Sr2Pd4AsP3 in P-4m2 by r²SCAN -> nearest neighbours (Pd–P) 2.42 Å, nearest neighbours (Pd–As) 2.50 Å, nearest neighbours (Sr–As) 3.27 Å
orthorhombic CsIrTaO6 in Imma, orthorhombic by r²SCAN -> nearest neighbours (Ir–O) 1.91 Å, nearest neighbours (Ta–O) 1.96 Å, nearest neighbours (Cs–O) 3.22 Å
V5W4Zn in P4/mmm by r²SCAN -> nearest neighbours (V–W) 2.62 Å, nearest neighbours (V–Zn) 2.64 Å
triclinic CsHg2MnCl8 in P-1, triclinic by r2SCAN+U+rVV10 -> nearest neighbours (Mn–Cl) 2.27 Å, nearest neighbours (Hg–Cl) 2.33 Å, nearest neighbours (Cs–Cl) 3.38 Å
monoclinic Rb3Pa2USe6 in C2/m, monoclinic by r2SCAN+rVV10 -> nearest neighbours (Pa–Se) 2.92 Å, nearest neighbours (U–Se) 2.95 Å, nearest neighbours (Rb–Se) 3.37 Å
Cs2RbTlO3 in C2/m by r2SCAN+rVV10 -> nearest neighbours (Tl–O) 2.12 Å, nearest neighbours (Cs–O) 2.76 Å, nearest neighbours (Rb–O) 2.89 Å
CaPa2F11 in Ibam by r²SCAN -> nearest neighbours (Pa–F) 2.15 Å, nearest neighbours (Ca–F) 2.37 Å
Fr2NaCeF6 in Fm-3m by r2SCAN+U -> nearest neighbours (Ce–F) 2.30 Å, nearest neighbours (Na–F) 2.35 Å, nearest neighbours (Fr–F) 3.29 Å
rhombohedral RbEuS2 in R-3m, rhombohedral by r2SCAN+rVV10 -> nearest neighbours (Eu–S) 2.82 Å, nearest neighbours (Rb–S) 3.33 Å
KDP-type monoammonium arsenate by r²SCAN -> nearest neighbours (N–H) 1.02 Å, nearest neighbours (H–O) 1.20 Å, nearest neighbours (As–O) 1.70 Å
trigonal LiThPt2Ga2 in P-3m1, trigonal by r²SCAN -> nearest neighbours (Pt–Ga) 2.54 Å, nearest neighbours (Li–Ga) 2.73 Å, nearest neighbours (Th–Pt) 3.10 Å
tetragonal Tm2CoIn8 in P4/mmm, tetragonal by r²SCAN -> nearest neighbours (Co–In) 2.69 Å, nearest neighbours (In–In) 2.87 Å, nearest neighbours (Tm–In) 3.19 Å
monoclinic AuZn2Sn in Cm, monoclinic by r²SCAN -> nearest neighbours (Au–Zn) 2.63 Å, nearest neighbours (Zn–Sn) 2.77 Å
tetragonal rubidium hexafluorohafnate(IV) in P42/mnm, tetragonal by r²SCAN -> nearest neighbours (Hf–F) 2.01 Å, nearest neighbours (Rb–F) 2.74 Å
monoclinic Rb2Sc3F11 in P21/m, monoclinic by r²SCAN -> nearest neighbours (Sc–F) 1.97 Å, nearest neighbours (Rb–F) 2.83 Å
tetragonal YRhGa3Ge in I4mm, tetragonal by r²SCAN -> nearest neighbours (Rh–Ge) 2.35 Å, nearest neighbours (Rh–Ga) 2.40 Å, nearest neighbours (Y–Ga) 2.99 Å, nearest neighbours (Y–Ge) 3.01 Å
hexagonal Rb6MgS4 in P63mc, hexagonal by r2SCAN+rVV10 -> nearest neighbours (Mg–S) 2.50 Å, nearest neighbours (Rb–S) 3.26 Å
cubic Sc2RuAl in Fm-3m, cubic by r²SCAN -> nearest neighbours (Sc–Al) 2.84 Å, nearest neighbours (Sc–Ru) 2.84 Å
rhombohedral K4NaCe3O8 in R-3m, rhombohedral by r2SCAN+U -> nearest neighbours (Ce–O) 2.29 Å, nearest neighbours (Na–O) 2.51 Å, nearest neighbours (K–O) 2.69 Å
monoclinic CaAsO2Cl in P21/m, monoclinic by r²SCAN -> nearest neighbours (As–O) 1.76 Å, nearest neighbours (Ca–O) 2.34 Å, nearest neighbours (Ca–Cl) 2.76 Å
cubic MgCuAgGa in F-43m, cubic by r²SCAN -> nearest neighbours (Cu–Ga) 2.72 Å, nearest neighbours (Mg–Ag) 2.72 Å
orthorhombic LaRhHg in Cmcm, orthorhombic by r²SCAN -> nearest neighbours (Rh–Hg) 2.77 Å, nearest neighbours (La–Rh) 2.92 Å
Zn3Ga4 in R-3 by r²SCAN -> nearest neighbours (Zn–Ga) 2.66 Å, nearest neighbours (Ga–Ga) 2.76 Å
orthorhombic K2Pd3Te4 in Fmmm, orthorhombic by r2SCAN+rVV10 -> nearest neighbours (Pd–Te) 2.63 Å, nearest neighbours (K–Te) 3.68 Å
monoclinic FrLiCO3 in P21/c, monoclinic by r²SCAN -> nearest neighbours (C–O) 1.28 Å, nearest neighbours (Li–O) 1.97 Å, nearest neighbours (Fr–O) 3.12 Å
NiRh4Ir7 in P-1 by r²SCAN -> nearest neighbours (Ni–Ir) 2.65 Å, nearest neighbours (Ir–Ir) 2.66 Å, nearest neighbours (Rh–Ir) 2.67 Å
monoclinic W2Fe3Pt4 in C2/m, monoclinic by r²SCAN -> nearest neighbours (W–Fe) 2.61 Å, nearest neighbours (Fe–Pt) 2.66 Å, nearest neighbours (Pt–Pt) 2.71 Å
monoclinic TlUSe2Cl in P21/m, monoclinic by r2SCAN+rVV10 -> nearest neighbours (U–Cl) 2.58 Å, nearest neighbours (U–Se) 2.80 Å, nearest neighbours (Tl–Se) 3.23 Å
monoclinic Ba3Sn2As4 in C2/c, monoclinic by r2SCAN+rVV10 -> nearest neighbours (Sn–As) 2.57 Å, nearest neighbours (Ba–As) 3.26 Å
tetragonal NiPdZn2 in P4/mmm, tetragonal by r²SCAN -> nearest neighbours (Ni–Zn) 2.49 Å, nearest neighbours (Pd–Zn) 2.63 Å
trigonal Y3Cu2Zn in P-3m1, trigonal by r²SCAN -> nearest neighbours (Y–Cu) 2.97 Å, nearest neighbours (Y–Zn) 3.03 Å
monoclinic La(SeO3)2 in C2/c, monoclinic by r²SCAN -> nearest neighbours (Se–O) 1.67 Å, nearest neighbours (La–O) 2.52 Å